Calculated properties

gas-phase dissociative electron attachment e⁻ + SiF(OMe)2 → Si(OMe)2 + F⁻ / B2GP-PLYP-D3(BJ)//ωB97X-D3(BJ) (remark: not checked against measurements) / reaction threshold energy from thermochemistry at 0 K 1.18 eV
CO adsorbed on the clean Ti(0001) surface, coverage 0.84 × 10¹⁴ cm⁻², molecular state / r²SCAN+rVV10 (remark: the slab's magnetism is unchecked; the slab's magnetism is probably much exaggerated) / energy cost of deforming the surface to its adsorbed geometry 0.30 eV / distortion energy of the adsorbate, E_dist,ads 2.17 eV / adsorbate-surface interaction energy E_int at the adsorbed geometry -6.00 eV / nonlocal dispersion contribution to the adsorption energy -0.18 eV / ΔZPVE upon adsorption 0.06 eV / maximum harmonic frequency of the adsorbate 1064 1/cm
gas-phase ion-pair formation e⁻ + AlMe2(OEt) → AlMe(OEt)⁺ + CH3⁻ + e⁻ / ωB97M-V//ωB97X-D3(BJ) (remark: not checked against measurements) / reaction threshold energy from thermochemistry at 0 K 9.76 eV
polar Pca2₁ phase of ZrO2 with 12.5 cat.% Dy and compensating vacancies on 3.12% of O sites, at zero stress, single quasirandom Zr28Dy4O62 supercell without domain walls, tensor axes: 1 long axis, 3 along P (P = 0 in fluorite) / r²SCAN+rVV10 (remark: not checked against measurements; a more distorted form of the stress-free polar phase is lower) / piezoelectric coefficient e33 -1.10 C/m2 / piezoelectric coefficient e31 -0.28 C/m2 / piezoelectric coefficient e32 -1.27 C/m2 / piezoelectric coefficient e15 0.04 C/m2 / piezoelectric coefficient e24 0.80 C/m2
the aqueous cleavage of the Si-N bond of Si(NH2)3-NHSiH3 (a cluster model of silicon nitride) by water (helped by ethylenediamine), 3 further explicit waters, etchant at 1 mol/L, associative path / LC-ωPBE-D3(BJ)/SMD//B3LYP-D4 (remark: this method missed its lab check; in ωB97M-V/SMD it lies below a neighboring minimum, so is no barrier from that side) / Gibbs energy change from the isolated reactants to the fifth transition state (H transfer) at 25 °C 34.5 kJ/mol
wurtzite Al0.75Sc0.25N with Ge on 6.25% of the cation sites and compensating vacancies on 2.08% of the cation sites, stress-free, one quasi-random Al32Sc12Ge3N48 cell / r²SCAN+rVV10 / density ρ 3.515 g/cm³ / effective frequency of polar phonons polarised perpendicular to c 608 1/cm / effective polar optical phonon frequency parallel to the c axis 506 1/cm
a-In–Ga–Zn–O with cation ratio In:Ga:Zn = 1:1:4, O atom (bonded to 1 In and 3 Zn; to 3 Zn without the defect; 2.53 Å from the defect) at interstitial H (charge -1; as H on metal; nearest metals Zn at 1.6 Å, Zn at 1.9 Å, Zn at 2.6 Å, Zn at 2.8 Å and Zn at 2.9 Å) / r²SCAN (remark: not checked against measurements; a learned potential made the glass; usually not the lowest form at this charge; includes a lasting rearrangement of the glass; without the cell's charged background, about 0.2 eV higher per unit of positive charge; with the core hole its sign may differ) / initial-state oxygen 1s core-electron binding energy minus its mean value in the film without defects -0.02 eV / ΔE_B(O 1s, initial state) with respect to the same site in the defect-free cell 0.27 eV
the reaction acac* + NH3* → Hacac* + NH2* on Rh(211), Hacac: acetylacetone (enol), acac: acetylacetonate / harmonic transition-state theory on RPBE//rev-vdW-DF2 / log10 of the backward rate constant in site⁻¹ s⁻¹ at 300 °C and unit coverages 4.6
single gas-phase pair of neutral S and Mo atoms, lowest state found, φ defined by V(r) = (Z_1Z_2e²/4πε_0r)φ(r) / scalar-relativistic r²SCAN (remark: not checked against measurements) / screening function φ(0.2 Å) 0.249 / screening function φ(0.25 Å) 0.190 / screening function φ(0.3 Å) 0.150 / screening function φ(0.35 Å) 0.122 / screening function φ(0.4 Å) 0.0991 / screening function φ(0.45 Å) 0.0794
gas-phase ion-pair formation e⁻ + BH(NMe2)2 → BH(NMe2)⁺ + NMe2⁻ + e⁻ / r²SCAN-D4//ωB97X-D3(BJ) (remark: not checked against measurements) / reaction threshold energy from thermochemistry at 0 K 10.58 eV
reaction Ni(iPr-amd)2* → Ni(CH3CH(CH2)NC(CH3)NCH(CH3)CH3)(iPr-amd)* + H* on Al/Ni-terminated NiAl(110) precovered with 21.9 Ni per nm², 1.64 nm² cell, iPr-amd: N,N'-diisopropylacetamidinate / harmonic transition-state theory on r²SCAN+rVV10//rev-vdW-DF2 (remark: the same calculation in rev-vdW-DF2 missed its lab check on clean surfaces' barriers; the barrier may be far too high, as the path may not begin at the reactant's lowest pose; may include the slab's own magnetism; may be too fast, as any rise to the separated fragments isn't counted) / log₁₀ of the surface reaction probability per collision from the gas phase at 300 °C 0.0
C on Sn's site in free-standing monolayer 1T-SnS2 / rev-vdW-DF2 (remark: not checked against measurements) / formation energy when neutral (from graphite and α-Sn) 4.18 eV